beryllium mercury sulfide (BeHg3S4) (space group I-42m), Bi substituting for Hg (Bi_Hg) (site 1 of 2), 1 in 24 by r2SCAN → unit cell dimension a 5.714 Å, c-axis lattice parameter 11.09 Å, average bond length at the dopant site (4 nearest neighbors) 2.766 Å, ΔV/V (per-atom volumes) 0.965 %
magnesium cadmium zinc sulfide (MgCdZn4S6) (space group P3m1) by r2SCAN → unit cell dimension a 3.890 Å, c-axis lattice parameter 19.21 Å
Mn-Au-Ag compound MnAu4Ag (space group P4/mmm) by r2SCAN (remark: not the ground state) → unit cell dimension a 3.430 Å, c-axis lattice parameter 8.810 Å
wadsleyite (Mg2SiO4) (space group Imma), Bi substituting for Si, 1 in 4 by HSE06 → unit cell dimension a 5.783 Å, b-axis lattice constant 11.88 Å, c-axis lattice parameter 8.419 Å, average bond length at the dopant site (4 nearest neighbors) 2.073 Å, ΔV/V (per-atom volumes) 7.464 %
A15 NiV3, Sb substituting for Ni (Sb_Ni), 1 in 8 by r2SCAN → unit cell dimension a 4.675 Å, average bond length at the dopant site (12 nearest neighbors) 2.683 Å, ΔV/V (per-atom volumes) 2.553 %
iridium tungsten oxide (IrWO5) (space group Amm2) by r2SCAN → unit cell dimension a 3.759 Å, b-axis lattice constant 3.921 Å, c-axis lattice parameter 12.34 Å
magnesium mercury sulfide (MgHg2S3) (space group Cmc2_1) by r2SCAN → unit cell dimension a 12.36 Å, b-axis lattice constant 7.144 Å, c-axis lattice parameter 6.748 Å
RbAlF2Cl2 (space group P4/mmm) by r2SCAN → unit cell dimension a 3.694 Å, c-axis lattice parameter 8.399 Å, calculated density 3.207 g/cm3, mean nearest-neighbour distance 2.228 Å, average distance from Al to its 4 nearest neighbors 1.847 Å
TaPt2Pd (space group Pmmn) by r2SCAN → unit cell dimension a 4.572 Å, b-axis lattice constant 5.551 Å, c-axis lattice parameter 4.865 Å
Ti-Co-Al compound Ti6Co7Al16 (space group Fm-3m), Sc substituting for Ti (Sc_Ti), 1 in 6 by PBEsol → unit cell dimension a 11.71 Å, average bond length at the dopant site (16 nearest neighbors) 2.992 Å, ΔV/V (per-atom volumes) 1.241 %
M'-YTaO4 (space group P2/c), Bi substituting for Ta, 1 in 4 by HSE06 → unit cell dimension a 5.143 Å, b-axis lattice constant 5.498 Å, c-axis lattice parameter 5.325 Å, average bond length at the dopant site (6 nearest neighbors) 2.100 Å, ΔV/V (per-atom volumes) 1.759 %
Pt-Cu-Al compound Pt3CuAl2 (space group P4/mmm), Zn substituting for Cu (Zn_Cu), 1 in 4 by r2SCAN → unit cell dimension a 2.842 Å, c-axis lattice parameter 10.46 Å, average bond length at the dopant site (12 nearest neighbors) 2.752 Å, ΔV/V (per-atom volumes) 0.496 %
magnesium cadmium zinc telluride (Mg2CdZnTe4) (space group Amm2), In substituting for Cd (In_Cd), 1 in 4 by r2SCAN → unit cell dimension a 4.522 Å, b-axis lattice constant 9.169 Å, c-axis lattice parameter 12.79 Å, average bond length at the dopant site (4 nearest neighbors) 2.927 Å, ΔV/V (per-atom volumes) 1.016 %
Pt6ZnSb (space group P4/mmm), Pd substituting for Pt (next to 8 Pt, 2 Sb and 2 Zn), 1 in 24 by r2SCAN → unit cell dimension a 3.964 Å, c-axis lattice parameter 7.956 Å, average bond length at the dopant site (12 nearest neighbors) 2.803 Å, ΔV/V (per-atom volumes) -0.092 %
Co-Pt compound Co7Pt (space group Immm) by r2SCAN → unit cell dimension a 5.075 Å, b-axis lattice constant 5.079 Å, c-axis lattice parameter 7.188 Å, calculated density 10.89 g/cm3, mean nearest-neighbour distance 2.537 Å, average distance from Pt to its 12 nearest neighbors 2.539 Å
palladium platinum germanide (Pd3PtGe2) (space group C2/c) by PBEsol → unit cell dimension a 7.598 Å, b-axis lattice constant 12.76 Å, c-axis lattice parameter 5.377 Å
cadmium mercury telluride (Cd2HgTe3) (space group P3m1), In substituting for Cd (In_Cd) (site 4 of 4), 1 in 12 by r2SCAN → unit cell dimension a 4.673 Å, c-axis lattice parameter 22.65 Å, average bond length at the dopant site (4 nearest neighbors) 2.893 Å, ΔV/V (per-atom volumes) 1.055 %
Cd3Zn2S3Se2 (space group Imm2) by HSE06 → unit cell dimension a 4.077 Å, b-axis lattice constant 4.096 Å, c-axis lattice parameter 29.26 Å, calculated density 4.907 g/cm3, mean nearest-neighbour distance 2.477 Å, shortest nearest-neighbor distance 2.390 Å
rhombohedral nickel carbide, Br substituting for C (Br_C), 1 in 8 by r2SCAN → unit cell dimension a 4.675 Å, c-axis lattice parameter 12.84 Å, average bond length at the dopant site (6 nearest neighbors) 2.233 Å, ΔV/V (per-atom volumes) 5.715 %
strontium nickel gallium germanide (Sr2Ni4GaGe) (space group P2_1/m) by r2SCAN → unit cell dimension a 5.684 Å, b-axis lattice constant 6.595 Å, c-axis lattice parameter 8.174 Å, calculated density 5.987 g/cm3, mean nearest-neighbour distance 2.529 Å, conventional unit cell angle β 90.03 °
scandium oxyfluoride (space group Pnma), S substituting for O (S_O), 1 in 16 by HSE06 → unit cell dimension a 7.401 Å, b-axis lattice constant 3.436 Å, c-axis lattice parameter 5.454 Å, average bond length at the dopant site (4 nearest neighbors) 2.409 Å, ΔV/V (per-atom volumes) 3.613 %
GaAl6N7 (space group Imm2) by r2SCAN → unit cell dimension a 3.102 Å, b-axis lattice constant 21.72 Å, c-axis lattice parameter 4.385 Å
calcium rhodium gallium germanide (CaRh2GaGe) (space group I4mm) by r2SCAN → unit cell dimension a 4.190 Å, c-axis lattice parameter 10.24 Å, calculated density 7.170 g/cm3, mean nearest-neighbour distance 2.591 Å, shortest nearest-neighbor distance 2.419 Å
cubic gallium nitride, Te substituting for Ga (Te_Ga), 1 in 16 by r2SCAN → unit cell dimension a 4.555 Å, average bond length at the dopant site (4 nearest neighbors) 2.248 Å, ΔV/V (per-atom volumes) 3.863 %
Pt-Pd compound Pt5Pd3 (space group R-3m), Au substituting for Pd (Au_Pd), 1 in 12 by PBEsol → unit cell dimension a 5.515 Å, c-axis lattice parameter 13.56 Å, average bond length at the dopant site (12 nearest neighbors) 2.779 Å, ΔV/V (per-atom volumes) 0.528 %
indium cadmium gallium fluoride (InCdGaF6) (space group P312), Cl substituting for F (Cl_F), 1 in 18 by r2SCAN → unit cell dimension a 5.606 Å, c-axis lattice parameter 5.778 Å, d_avg (doped site to nearest atom) 2.407 Å, ΔV/V (per-atom volumes) 3.163 %
A15 Ta3Au (space group Pm-3n), Ru substituting for Au, 1 in 8 by r2SCAN → unit cell dimension a 5.200 Å, average bond length at the dopant site (12 nearest neighbors) 2.862 Å, ΔV/V (per-atom volumes) -0.523 %
hafnium tantalum tungsten silicide (HfTa2WSi2) (space group Fmm2), Ge substituting for Si (Ge_Si), 1 in 12 by r2SCAN → unit cell dimension a 5.076 Å, b-axis lattice constant 8.756 Å, c-axis lattice parameter 8.735 Å, average bond length at the dopant site (10 nearest neighbors) 2.646 Å, ΔV/V (per-atom volumes) 0.386 %
Mg-Sc-Cu compound Mg2ScCu (space group P4mm), Zn substituting for Mg (Zn_Mg) (4-fold site), 12.5% Zn by r2SCAN → unit cell dimension a 3.146 Å, c-axis lattice parameter 7.669 Å, average bond length at the dopant site (4 nearest neighbors) 2.579 Å, ΔV/V (per-atom volumes) -2.941 %
Ga5As2Sb3 (space group I-4m2) by HSE06 → unit cell dimension a 4.220 Å, c-axis lattice parameter 29.70 Å, calculated density 5.423 g/cm3, mean nearest-neighbour distance 2.569 Å, shortest nearest-neighbor distance 2.510 Å
Sc-Fe-Ga compound ScFe5Ga7 (space group Cm) by r2SCAN → unit cell dimension a 9.935 Å, b-axis lattice constant 8.568 Å, c-axis lattice parameter 5.024 Å
lanthanum silver oxide (La3AgO6) (space group P2/m), Ra substituting for La (Ra_La) (6-fold site), 1 in 12 by r2SCAN → unit cell dimension a 3.993 Å, b-axis lattice constant 5.785 Å, c-axis lattice parameter 7.051 Å, average bond length at the dopant site (6 nearest neighbors) 2.639 Å, ΔV/V (per-atom volumes) 2.284 %